First-principles data

scandium-doped tetragonal Hf<sub>0.5</sub>Zr<sub>0.5</sub>O<sub>2</sub> (space group P42/nmc) with Sc on 12.5% of its cation sites and compensating vacancies on 3.12% of its O sites, Hf<sub>14</sub>Zr<sub>14</sub>Sc<sub>4</sub>O<sub>62</sub> SQS supercell, one configuration, matched to the polar phase's (001) plane at -2% biaxial strain, own lowest-energy orientation
functional: LDA
remark: not checked against measurements
⟨ε<sub>∞</sub>⟩: 5.34

tetragonal (P42/nmc) HfO<sub>2</sub> doped with Sn on 6.25% of the cation sites, plus uncompensated vacancies on 1.56% of the O sites, σ = 0, single SQS configuration, Hf<sub>30</sub>Sn<sub>2</sub>O<sub>63</sub>
functional: r2SCAN
remark: not checked against measurements; the tetragonal cell is distorted, and is tetragonal only on average
⟨ε<sub>∞</sub>⟩: 4.77

W-doped monoclinic Hf<sub>0.5</sub>Zr<sub>0.5</sub>O<sub>2</sub> (P21/c) with 6.25% of cation sites doped and charge-compensating cation vacancies on 3.12% of cation sites, σ = 0, single SQS configuration, Zr<sub>15</sub>Hf<sub>14</sub>W<sub>2</sub>O<sub>64</sub>
functional: PBEsol
remark: not checked against measurements
⟨ε<sub>∞</sub>⟩: 5.25

calcium-doped tetragonal Hf<sub>0.5</sub>Zr<sub>0.5</sub>O<sub>2</sub> (space group P42/nmc) with Ca on 6.25% of its cation sites and compensating vacancies on 3.12% of its O sites, σ = 0, single SQS configuration, Hf<sub>15</sub>Zr<sub>15</sub>Ca<sub>2</sub>O<sub>62</sub>
functional: r2SCAN+rVV10
remark: not checked against measurements; the tetragonal cell is distorted, and is tetragonal only on average
⟨ε<sub>∞</sub>⟩: 4.79

Ga- and Ta-codoped o-Hf<sub>0.5</sub>Zr<sub>0.5</sub>O<sub>2</sub> (Pca2₁), Ga at 3.12% and Ta at 3.12% of the cation sublattice, σ = 0, single SQS configuration, Hf<sub>15</sub>Zr<sub>15</sub>GaTaO<sub>64</sub>
functional: HSE06
remark: not checked against measurements
⟨ε<sub>∞</sub>⟩: 4.56

polar orthorhombic (Pca21) ZrO2 with Y on 12.5% of the cation sites and Mo on 6.25% of the cation sites, stress-free, one quasi-random Zr26Y4Mo2O64 cell
functional: PBEsol
remark: not checked against measurements
⟨ε<sub>∞</sub>⟩: 5.59

calcium-doped tetragonal HfO<sub>2</sub> (space group P42/nmc) with Ca on 3.12% of its cation sites and compensating vacancies on 1.56% of its O sites, Hf<sub>31</sub>CaO<sub>63</sub> SQS supercell, one configuration, matched to the polar phase's (111) plane at +1% biaxial strain, own lowest-energy orientation
functional: r2SCAN+rVV10
remark: not checked against measurements; the tetragonal cell is distorted, and is tetragonal only on average
⟨ε<sub>∞</sub>⟩: 4.67

monoclinic P21/c Hf<sub>0.5</sub>Zr<sub>0.5</sub>O<sub>2</sub> with 12.5% cation-site Sm doping and 3.12% of O sites vacant for charge compensation, σ = 0, single SQS configuration, Hf<sub>14</sub>Zr<sub>14</sub>Sm<sub>4</sub>O<sub>62</sub>
functional: r2SCAN+rVV10
remark: not checked against measurements
⟨ε<sub>∞</sub>⟩: 4.63

Si-doped monoclinic ZrO<sub>2</sub> (space group P21/c), 6.25% of cation sites, with the dopants filling adjacent cation planes one after another normal to the b axis of the polar phase, Zr<sub>30</sub>Si<sub>2</sub>O<sub>64</sub> supercell, cell shape and volume relaxed to zero stress
functional: HSE06
remark: not checked against measurements
⟨ε<sub>∞</sub>⟩: 4.44

polar orthorhombic Pca2_1 phase of HfO<sub>2</sub> with 12.5% of its cations replaced by La clustered on neighbouring sites and 3.12% of its O sites vacant for charge compensation, Hf<sub>28</sub>La<sub>4</sub>O<sub>62</sub> supercell, cell shape and volume relaxed to zero stress
functional: r2SCAN+rVV10
remark: not checked against measurements; the polar phase is strongly distorted
⟨ε<sub>∞</sub>⟩: 4.65

polar orthorhombic (Pca21) Hf<sub>0.5</sub>Zr<sub>0.5</sub>O<sub>2</sub> with Ce on 6.25% of the cation sites, σ = 0, single SQS configuration, Hf<sub>15</sub>Zr<sub>15</sub>Ce<sub>2</sub>O<sub>64</sub>
functional: r2SCAN+rVV10
remark: not checked against measurements
⟨ε<sub>∞</sub>⟩: 5.03

calcium-doped tetragonal Hf<sub>0.5</sub>Zr<sub>0.5</sub>O<sub>2</sub> (space group P42/nmc) with Ca on 3.12% of its cation sites and compensating vacancies on 1.56% of its O sites, Zr<sub>16</sub>Hf<sub>15</sub>CaO<sub>63</sub> SQS supercell, one configuration, matched to the polar phase's (111) plane at +1% biaxial strain, own lowest-energy orientation
functional: r2SCAN+rVV10
remark: not checked against measurements
⟨ε<sub>∞</sub>⟩: 4.85

Ge-doped monoclinic ZrO<sub>2</sub> (space group P21/c), 6.25% of cation sites, with the dopants filling adjacent cation planes one after another normal to the b axis of the polar phase, Zr<sub>30</sub>Ge<sub>2</sub>O<sub>64</sub> supercell, cell shape and volume relaxed to zero stress
functional: LDA
remark: not checked against measurements
⟨ε<sub>∞</sub>⟩: 5.24

La- and Ta-codoped o-ZrO<sub>2</sub> (Pca2₁), La at 12.5% and Ta at 12.5% of the cation sublattice, σ = 0, single SQS configuration, Zr<sub>24</sub>La<sub>4</sub>Ta<sub>4</sub>O<sub>64</sub>
functional: r2SCAN
remark: not checked against measurements; the polar phase is strongly distorted
⟨ε<sub>∞</sub>⟩: 4.93

monoclinic (P21/c) ZrO2 with Gd on 12.5% of the cation sites and Nb on 12.5% of the cation sites, stress-free, one quasi-random Zr24Gd4Nb4O64 cell
functional: PBEsol
remark: not checked against measurements
⟨ε<sub>∞</sub>⟩: 5.44

polar orthorhombic (Pca21) HfO2 with Ce on 12.5% of the cation sites, with the dopants filling adjacent cation planes in turn, normal to the polar phase's a axis, stress-free, Hf28Ce4O64 cell
functional: r2SCAN+rVV10
remark: not checked against measurements
⟨ε<sub>∞</sub>⟩: 5.03

Gd–Si co-doped polar o-phase HfO<sub>2</sub> (Pca2_1) with Gd on 12.5% and Si on 6.25% of cation sites, compensated by vacancies on 3.12% of O sites, σ = 0, single SQS configuration, Hf<sub>26</sub>Gd<sub>4</sub>Si<sub>2</sub>O<sub>62</sub>
functional: PBEsol
remark: not checked against measurements; the polar phase is strongly distorted
⟨ε<sub>∞</sub>⟩: 4.85

tetragonal ZrO<sub>2</sub>:Si (P42/nmc, Si at 6.25% of cations), σ = 0, single SQS configuration, Zr<sub>30</sub>Si<sub>2</sub>O<sub>64</sub>
functional: r2SCAN
remark: not checked against measurements; the tetragonal cell is distorted, and is tetragonal only on average
⟨ε<sub>∞</sub>⟩: 4.95

tetragonal (P42/nmc) Hf0.5Zr0.5O2 with Y on 6.25% of the cation sites and compensating vacancies on 1.56% of the O sites, clamped to the polar phase's (001) plane at +1% biaxial strain, in its own lowest orientation, one quasi-random Hf15Zr15Y2O63 cell
functional: r2SCAN+rVV10
remark: not checked against measurements; the tetragonal cell is distorted, and is tetragonal only on average
⟨ε<sub>∞</sub>⟩: 4.79

Y+Nb co-substituted HfO<sub>2</sub> with the tetragonal P42/nmc structure (cation-site fractions: 12.5% Y, 12.5% Nb), σ = 0, single SQS configuration, Hf<sub>24</sub>Y<sub>4</sub>Nb<sub>4</sub>O<sub>64</sub>
functional: HSE06
remark: not checked against measurements; the tetragonal cell is distorted, and is tetragonal only on average
⟨ε<sub>∞</sub>⟩: 4.49

tetragonal (P42/nmc) Hf0.5Zr0.5O2 with Y on 12.5% of the cation sites and compensating vacancies on 3.12% of the O sites, stress-free, one quasi-random Hf14Zr14Y4O62 cell
functional: r2SCAN
remark: not checked against measurements; the tetragonal cell is distorted, and is tetragonal only on average
⟨ε<sub>∞</sub>⟩: 4.76

polar orthorhombic (Pca21) ZrO2 with Y on 6.25% of the cation sites and F on 3.12% of the anion sites, stress-free, one quasi-random Zr30Y2O62F2 cell
functional: r2SCAN+rVV10
remark: not checked against measurements
⟨ε<sub>∞</sub>⟩: 4.93

tetragonal Hf<sub>0.5</sub>Zr<sub>0.5</sub>O<sub>2</sub>:Ge (P42/nmc, Ge at 6.25% of cations), Hf<sub>15</sub>Zr<sub>15</sub>Ge<sub>2</sub>O<sub>64</sub> SQS supercell, one configuration, matched to the polar phase's (111) plane at 0% biaxial strain, own lowest-energy orientation
functional: PBEsol
remark: not checked against measurements
⟨ε<sub>∞</sub>⟩: 5.31

Pb-substituted polar orthorhombic HfO<sub>2</sub> with Pb on 6.25% of cation sites and 3.12% of the O sites vacant to compensate it, σ = 0, single SQS configuration, Hf<sub>30</sub>Pb<sub>2</sub>O<sub>62</sub>
functional: LDA
remark: not checked against measurements
⟨ε<sub>∞</sub>⟩: 5.33